Calculated properties

H/Mo(110) at a coverage of 1.2 atoms/nm², recoil ejection of MoH from the surface, kick along the outward normal to the group MoH as a whole with ligands that it shared with its neighbours, which has 10 Mo-Mo and 2 H-Mo bonds to the surface and whose Mo lies 1.11 Å below the highest atom, 0.84 nm² cell at 0 K
functional: r2SCAN molecular dynamics
remark: not checked against measurements
estimated residual outward kinetic energy of Mo after escape, for a recoil energy of 7.852 eV: 0.17 eV
estimated residual outward kinetic energy of Mo after escape, for a recoil energy of 12.19 eV: 4.53 eV